At the r²SCAN+rVV10 level, Na2LiDyCl6 in R3 (remark: 4f moments left out) shows a total magnetic moment per atom of 0.00 μ_B/atom.
At the r²SCAN+rVV10 level, NaH5TeO6 in P1, no. 1 shows a total magnetic moment per atom of 0.00 μ_B/atom.
At the r2SCAN level, Mn2SiO4 in Fd-3m shows a total magnetic moment per atom of 0.00 μ_B/atom.
At the PBE level, Zr3Si6C6N4 in P-3m1, no. 164 shows a total magnetic moment per atom of 0.00 μ_B/atom.
At the r²SCAN+rVV10 level, Ta2CTe2 in P-3m1 shows a total magnetic moment per atom of 0.00 μ_B/atom.
According to HSE06, Si2B2O7 in Cm, no. 8 has a total magnetic moment per atom of 0.00 μ_B/atom.
According to r2SCAN, Al2O2BrCl in Pmm2, no. 25 has a total magnetic moment per atom of 0.00 μ_B/atom.
At the r2SCAN level, MnPt2Si in I4/mmm, no. 139 shows a total magnetic moment per atom of 0.00 μ_B/atom.